Simulation summary

formula, symmetry, case, functional, remark, result
TaWS4, Pmmn, "neutral missing S atom (v_S) (next to 2 Ta and 1 W), supercell size: 24 atoms", HISS, -, DOS within ~0.4 eV of EF 0.172 states/eV per atom
SrAu2Ge2, Cmme, "Ge-site As (As_Ge) (4-fold site), 1 out of 12", r²SCAN, -, DOS within ~0.4 eV of EF 0.377 states/eV per atom
HfZr3WC5, R3m, -, HISS, "doubtful: the cells may differ in a second way, such as a distortion that only some of them made, so their differences needn't come from the stated change", DOS within ~0.4 eV of EF 0.150 states/eV per atom
Mo4GaTe4S4, I-4m2, "S-site Cl (Cl_S), 1 out of 8", PBEsol, "doubtful: the cells may differ in a second way, such as a distortion that only some of them made, so their differences needn't come from the stated change", DOS within ~0.4 eV of EF 0.445 states/eV per atom
TaNb2MoCo8, Cm, -, HSE06, -, DOS within ~0.4 eV of EF 0.519 states/eV per atom; near-EF spin polarization 14.77 %
Ag2InGa2Sn3, C222, -, r2SCAN+SOC, -, DOS within ~0.4 eV of EF 0.374 states/eV per atom
B2 MnPd, Pm-3m, "Mn-site Ti (Ti_Mn), 1 out of 16", r²SCAN, not the ground state, DOS within ~0.4 eV of EF 0.489 states/eV per atom; near-EF spin polarization -27.82 %; M_tot per cell 68.57 Bohr magnetons; largest local spin magnetic moment μ_spin 4.281 Bohr magnetons
Fe16Pt15Sb, I4/mmm, -, r²SCAN, -, DOS within ~0.4 eV of EF 0.565 states/eV per atom; near-EF spin polarization -54.60 %; largest local spin magnetic moment μ_spin 3.244 Bohr magnetons